Simulation summary

Compound	Space group	Method	Calculated SOC-corrected band gap [eV]
Hf₃CuN	Cmcm, no. 63	r²SCAN	0.00
Y2RuSn2	Ibam	r²SCAN	0.00
Ac₄IrBr₅	Immm, no. 71	r²SCAN+rVV10	0.00
TaV₂Te₆	C2/m, no. 12	r²SCAN+rVV10	0.00
Rh₂AuAl	P4/mmm, no. 123	r²SCAN	0.00
LaY₂Sb₃	Immm, no. 71	r²SCAN+rVV10	0.00
Pd₅Au₇	C2/m, no. 12	r²SCAN	0.00
HfTiMnIr	F4̄3m, no. 216	r²SCAN	0.00